compound	case	theory	remark	log10 of the equilibrium fractional coverage by the intact molecule, ignoring reactions (250 °C)
bare Ru(0001)	bis(2,4-dimethylpentadienyl)ruthenium adsorbed on a full inhibitor layer of butanethiol (bound by BuSH → C4H9S* + ½ H2; 5.7 per nm²), less one molecule per cell,, 1.57 nm² cell, gas at 10 Pa	transition-state theory on r²SCAN+rVV10	not checked against measurements; with estimated vibrations	-9.4